Calculations on the fifth transition state in the aqueous cleavage of the Si-N bond of SiF3-NHSi(NH2)3 (a cluster model of silicon nitride) by F⁻ (3 further explicit waters, etchant at 1 mol/L, associative path; at this point: Si-N breaks) with B3LYP-D4/C-PCM yield a silicon–nitrogen separation along the bond to the leaving group of 2.855 Å and an imag. freq. (abs. value) of 91 cm-1.